First-principles data

crystal	method	reactant Zn-N distance to the leaving group [Å]	total bond order to the leaving ligand (Wiberg-Mayer analysis)	relaxed stretching force constant of the bond being broken [N/m]	Q_Bader(L), L = leaving ligand, reactant geometry [e]	electronic dissociation energy to unrelaxed fragments [kJ mol⁻¹]
gas-phase reaction ZnMe2(NHMe2) → ZnMe2 + HNMe2	PBE0-D3(BJ)	2.342	0.09	29	0.07	54